First-principles data

crystal	space group	system	functional	theoretical direct gap Eg,dir [eV]
(110) SrGeN₂ surface	I-42d	8.0 Å slab	vdW-DF-cx	1.943